First-principles data

rhombohedral lanthanum aluminium oxide, point defect Feᵢ by r²SCAN (remark: a lower state may be missing) → local moment on the Fe atom (charge +1, in its PAW sphere) 1.00 μB